formula  space group  system  functional  work function [eV]
Mg5Rh6Sn  Cmmm  (010) surface, 19.7 Å film  HISS  4.35
LaCuAuGe2  I-4m2  (100) surface, 6.4 Å film  r2SCAN+rVV10+SOC  4.01
NbVMn2  -  (110) film, about 10 Å thick, with Co for the outermost Mn  r2SCAN  4.26
PSr2 (001) surface  Fd-3m, No. 227  6.2 Å slab  r2SCAN  2.71